DFT results

compound	symmetry	system	functional	ground-state Bader charge of Zr [e]	change in Zr Bader charge relative to the perfect crystal [e]
monoclinic zirconium dioxide	No. 14	Ti on the Zr site next to interstitial O, charge -2, atom: Zr with 8 O at 2.07 to 2.40 Å, 2.1 Å from the defect	DFT (r2SCAN)	2.63	-0.03